Simulation summary

Task: estimate the CCSD(T)//ωB97X-D3(BJ) result for the gas-phase dissociation GaCl2(OiPr) → GaCl2 + OiPr (remark: not checked against measurements).
Answer: bond dissociation energy D_0 3.94 eV

Q: What does r2SCAN-D4/SMD//B3LYP-D4 give for the oxidative attack of H<sub>2</sub>SO<sub>5</sub> on the Ge–Si bond of the GeH(SiH<sub>3</sub>)<sub>2</sub>–SiH<sub>3</sub> cluster model of SiGe in water (one-step oxidation mechanism, with 3 additional explicit waters, etchant as a preformed complex at 1 M) (remark: this method missed its lab check; ωB97M-V's barriers for Ge and SiGe are far above those from measured etch rates)?
A: The effective activation Gibbs energy at 25 °C (maximum rise above the lowest preceding minimum, reactants included) is 74.9 kJ/mol and the log10(k<sub>Eyring</sub>/s⁻¹) per bond at 25 °C with 1 mol/L pre-associated etchant is -0.3.

Q: What does G0W0@ωB97X-D3(BJ)//ωB97X-D3(BJ) give for gaseous GaMe2(NC4H8) (name: dimethyl(pyrrolidino)gallium) (remark: not checked against measurements)?
A: The binding energy of occupied level 2, counted from the highest, with levels of like energy grouped is 9.9 eV, the binding energy of occupied level 3, counted from the highest, with levels of like energy grouped is 10.6 eV, the binding energy of occupied level 4, counted from the highest, with levels of like energy grouped is 11.6 eV, the binding energy of occupied level 5, counted from the highest, with levels of like energy grouped is 12.0 eV, the binding energy of occupied level 6, counted from the highest, with levels of like energy grouped is 12.9 eV and the binding energy of occupied level 7, counted from the highest, with levels of like energy grouped is 13.3 eV.

Task: estimate the PBEsol on HSE06 geometries result for a pair made of an aluminum-on-zirconium substitution and a silicon-on-zirconium substitution (Al<sub>Zr</sub>–Si<sub>Zr</sub>) in monoclinic zirconium oxide (charge 0, spin 1/2, about C1 symmetry, nucleus: O with 1 O at 2.12 Å and 3 Zr at 2.16 to 2.22 Å, with the most spin) (remark: a lower, rearranged state exists).
Answer: isotropic part of the ¹⁷O hyperfine tensor -56.4 MHz, axial component of the ¹⁷O hyperfine tensor, (A∥ − A<sub>iso</sub>)/2 -76.3 MHz, ¹⁷O quadrupole coupling constant -6.30 MHz and net unpaired spin inside the atomic Voronoi polyhedron 0.487 electrons

Q: What does RPBE give for B diffusion along the coincidence interface of Ru(0001) with Ta-terminated WC-type TaN(0001) (periodic interface cell with 16:13 surface cells, 13.9° between the lattices, TaN strain 2.2% × 2.2%) (remark: the same calculation in r2SCAN missed its lab check; an idealized interface)?
A: The E(substitutional B) − E(most stable B state there) is 1.02 eV and the E(B_i) − E(most stable B state there) is 0.00 eV.

Q: What does harmonic transition-state theory on rev-vdW-DF2 give for the reaction CH3OH* → CH2OH* + H* on Rh(111) precovered with 1.9 (MeCp) per nm² (1.57 nm² cell) (remark: this method missed its lab check on clean surfaces' barriers)?
A: The 200 °C forward rate constant, log10(k/s⁻¹) is 6.5, the 300 °C forward rate constant, log10(k/s⁻¹) is 7.4, the 400 °C forward rate constant, log10(k/s⁻¹) is 8.0 and the log10 of the reverse rate constant in s⁻¹ at 300 °C, per site at unit coverages is 7.4.

Q: What does harmonic transition-state theory on RPBE//rev-vdW-DF2 give for the reaction Al(CH3CH(CH2)CH3)3* → Al(CH3CH(CH2)CH3)2* + CH3CH(CH2)CH3* on Al/Cu-terminated η2-CuAl(001) (axes b < c < a)?
A: The log10 of the reverse rate constant in s⁻¹ at 300 °C, per site at unit coverages is 4.8 and the log10 of the reactive sticking coefficient at 300 °C is -11.4.

Q: What does HSE06 hybrid DFT give for the argon interstitial (Ar<sub>i</sub>) in c-boron nitride (remark: the carriers may be the host's own; a lower state may be missing; this method missed its lab check)?
A: The highest stable charge q is 2 e and the lowest stable charge state q is -2 e.

Task: estimate the ωB97X-D3(BJ) result for the gas-phase protolysis B(CH3)3 + CH3C(O)OH → B(CH3)2(OC(CH3)(O)) + CH4.
Answer: reacting B-C bond length in reactant 1 1.58 Å, MBO(B–C) for the reacting bond in the first reactant 1.19, atomic charge of B in the first reactant from Hirshfeld population analysis 0.20 e, internuclear distance of the reacting H–O bond in the second reactant 0.97 Å and Mayer bond order in reactant 2 of the H–O bond involved in the reaction 0.95

Task: estimate the r2SCAN ΔSCF on r2SCAN+rVV10 geometries result for a Cl atom (bonded to 2 F, and to O of the surface) of intact adsorbed ClF3 on F/a-HfO<sub>2</sub> at 6.7 F atoms nm⁻² (0.84 nm⁻² coverage) (remark: not checked against measurements; one small patch, and a learned potential made the glass; the surface is metastable, as it has a lower form; partly dissociated, with a bond stretched by over 18%; at best metastable, as a reacted form is lower; less sure, as electrons probably drifted into a level that the hole pulls down).
Answer: Cl 2p3/2 BE shift from Cl with 3 bonded F neighbors in ClF<sub>3</sub> vapor -3.10 eV and final-state term of ΔBE(Cl 2p3/2) vs. gas-phase ClF<sub>3</sub> (reference Cl bonded to 3 F) -2.54 eV

Q: What does HISS give for a pair made of a nitrogen-on-oxygen substitution and an oxygen-site vacancy (N<sub>O</sub>–V<sub>O</sub>) in α-aluminium oxide in R-3c (spin state with total moment 0 μB for defect charge +3 and 1 μB for defect charge +2, metastable form of the defect at charge +2) (remark: it has rearranged away from the named sites; a lower electronic state was found; such values missed their lab check)?
A: The vertical emission energy for radiative electron capture at charge state +3 is 2.62 eV and the vertical optical transition energy for hole ionization at q = +3 is 6.82 eV.

Task: estimate the r2SCAN+rVV10 result for Pd/Pd(100), single adatom at a close-packed step (remark: this method missed its lab check on barriers; the slab's magnetism may be an artefact).
Answer: activation energy for adatom hopping on the upper terrace 0.806 eV, ledge diffusion barrier, hopping at the foot of the step 0.494 eV, downhill hopping barrier across the step, from the upper edge 1.152 eV, additional step-edge barrier for hopping down, taken as descent saddle energy minus terrace saddle energy 0.382 eV, step-down diffusion barrier via atomic exchange, relative to the upper-edge site 0.877 eV and Ehrlich–Schwoebel barrier for exchange (step-descent saddle energy minus terrace saddle energy) 0.107 eV

Task: estimate the HSE06 hybrid DFT result for a pair made of a gallium-on-germanium substitution and a silicon-on-germanium substitution (Ga<sub>Ge</sub>–Si<sub>Ge</sub>) in rutile germanium oxide in P4<sub>2</sub>/mnm (ground-state configuration in each charge state) (remark: the supercell may bias an open shell's anisotropy; not checked against measurements).
Answer: lowest eigenvalue of the elastic dipole tensor in charge state +1, with the Fermi level at the VBM (positive for lattice expansion) -5.9 eV, intermediate principal value of the force dipole tensor (elastic dipole, positive for dilation of the crystal) in the +1 charge state, E<sub>F</sub> at the valence band top 0.5 eV and maximum eigenvalue of the elastic dipole tensor P<sub>ij</sub> for q = +1 and E<sub>F</sub> = E<sub>VBM</sub> (positive = expansive) 8.7 eV

Q: What does HSE06 hybrid DFT give for a pair made of a zinc-on-aluminum substitution and a nitrogen-site vacancy (Zn<sub>Al</sub>–V<sub>N</sub>) in wurtzite aluminium nitride (charge +1, spin 1/2, about Cs symmetry, nucleus: Al with 4 N at 1.87 to 1.92 Å, 2.99 Å from the atom with the most spin, mean of 2 alike) (remark: the sign means little, as η is near 1)?
A: The ²⁷Al C<sub>Q</sub> is -3.17 MHz and the electric field gradient asymmetry parameter is 0.91.

Q: What does HSE06 on r2SCAN geometries give for a Ga atom (with a share of the trapped electrons; neighbours O at 1.86, 1.92 and 1.96 Å; nearest metal Zn at 2.44 Å; 3.38 Å from the defect) at interstitial H (charge -1; as a hydroxyl; nearest metals Zn at 2.2 Å, Zn at 2.3 Å, Ga at 2.4 Å, Ga at 2.5 Å and Zn at 2.6 Å) in a-Ga-Zn-O (cation ratio Ga:Zn = 1:1) (remark: such values missed their lab check; a learned potential made the glass; metals trap two of the electrons; includes a lasting rearrangement of the glass)?
A: The ⁷¹Ga quadrupole coupling C_Q (eQV_zz/h) is -27.8 MHz and the quadrupolar asymmetry parameter η<sub>Q</sub> is 0.20.

Task: estimate the LAK on r2SCAN geometries result for an O atom (bonded to 2 In and 1 Zn; 3.05 Å from the defect) at interstitial H (charge -1; as a hydroxyl; nearest metals Zn at 2.4 Å, In at 2.5 Å, Zn at 2.8 Å, Zn at 2.8 Å and Zn at 2.9 Å) in a-In-Zn-O (cation ratio In:Zn = 2:1) (remark: such values missed their lab check; a learned potential made the glass; it may ionize in a larger cell; metals trap two of the electrons, and in HSE06 such forms are almost never as stable as charge +1; includes a lasting rearrangement of the glass).
Answer: oxygen-17 quadrupolar coupling C_Q 3.79 MHz

Q: What does PBEsol on HSE06 geometries give for a pair made of an aluminum-on-gallium substitution and a zinc-on-gallium substitution (Al<sub>Ga</sub>–Zn<sub>Ga</sub>) in monoclinic gallia (charge 0, spin 1/2, on the Ga site with 4 O at a mean 1.84 Å and the Ga site with 6 O at a mean 2.00 Å, about C1 symmetry, nucleus: Ga with 6 O at 1.93 to 2.09 Å, 3.43 Å from the atom with the most spin)?
A: The ⁶⁹Ga nuclear quadrupole coupling eQV_zz/h is -13.1 MHz and the net unpaired spin inside the atomic Voronoi polyhedron is -0.002 electrons.

Q: What does TASK on r2SCAN geometries give for MgZnO2 (Pmc21) with Ce on 6.25% of the Mg sites (1.3×10²¹ cm⁻³) (ordered alloy, periodic array of neutral dopants, at the undoped r2SCAN lattice, no spin-orbit coupling) (remark: the same calculation in HSE06 missed its lab check)?
A: The Burstein–Moss shift ΔE<sub>BM</sub> (undoped host, rigid bands, same electron concentration) is 1.032 eV, the m*<sub>opt</sub> (undoped host, rigid bands, same electron concentration) is 0.515 m_0 and the unscreened plasma frequency ħω_p (rigid-band model of the undoped host, same electron density) is 1.88 eV.

Q: What does CCSD(T)//ωB97X-D3(BJ) give for the gas-phase dissociative ionization e⁻ + BMe3(PMe3) → BMe3⁺ + PMe3 + 2 e⁻ (remark: not checked against measurements)?
A: The thermochemical threshold at 0 K is 10.69 eV.

Q: What does LAK on r2SCAN geometries give for a Ga atom (bonded to 4 O at 1.83 to 1.92 Å) in amorphous Ga-Zn oxide (Ga:Zn = 2:1) (defect-free, quenched sample 5) (remark: such values missed their lab check; a learned potential made the glass)?
A: The ⁷¹Ga quadrupole coupling C_Q (eQV_zz/h) is -24.5 MHz.

Q: What does r2SCAN meta-GGA give for an O atom (bonded to 3 In and 1 Zn; 3.93 Å from the defect) at an O vacancy with one H 3.6 Å away (charge -1; as H on metal; the missing O was bonded to 1 In and 3 Zn; the metals nearest to the vacant site are In at 2.0 Å, Zn at 2.1 Å, In at 2.4 Å, In at 2.6 Å and Zn at 3.1 Å) in amorphous In-Zn oxide (In:Zn = 1:1) (remark: such values missed their lab check; a learned potential made the glass; it may ionize in a larger cell; metals trap two of the electrons, and in HSE06 such forms are almost never as stable as charge +1)?
A: The oxygen-17 quadrupolar coupling C_Q is -1.82 MHz and the quadrupolar asymmetry parameter η<sub>Q</sub> is 0.23.

Task: estimate the rev-vdW-DF2 result for the reaction Pt(CH3)3(Cp)* → Pt(CH3)3* + (Cp)* on Si-terminated PtSi(011) (axes b < a < c) precovered with 3.8 N(CH3)2 per nm² (1.58 nm² cell) (remark: this method missed its lab check on clean surfaces' barriers; the clean surface's value is doubtful; DFT didn't follow the whole path; it binds differently on the clean surface).
Answer: ΔE<sub>TS</sub> relative to the clean surface (gas-phase reference for both) 0.79 eV

Q: What does a collision-limit estimate on ωB97M-V//PBE0-D3(BJ) give for the gas-phase reaction W(PF3)5 → W(PF3)4 + PF3 (remark: not checked against measurements)?
A: The log10 k<sub>∞</sub> (s⁻¹), upper bound, 200 °C is -1.8, the log10 k<sub>∞</sub> (s⁻¹), upper bound, 300 °C is 1.8 and the log10 k<sub>∞</sub> (s⁻¹), upper bound, 400 °C is 4.4.

Task: estimate the r2SCAN+rVV10 result for a C atom (in C6H18N3Zr; bonded to 3 H and N; one of 6 alike) of reacted Zr(NMe2)4 (split into C6H18FN3Zr (with F from the slab, on O and Si) and C2H6N (on Si)) on F-covered α-cristobalite SiO<sub>2</sub>(101) (F coverage = 4.9 nm⁻²) (0.61 nm⁻² coverage) (remark: other products may be lower).
Answer: minimum C–H bond length 1.08 Å, longest C-H bond distance 1.10 Å, C-N bond distance 1.47 Å and vertical distance above the highest heavy atom of the adsorbate-free surface 1.6 Å